Calculated properties

| Crystal | Symmetry | Functional | Electron band mass [m_0] |
|---|---|---|---|
| Nb1 O4 Y1 | Cmmm | PBEsol | 0.83 |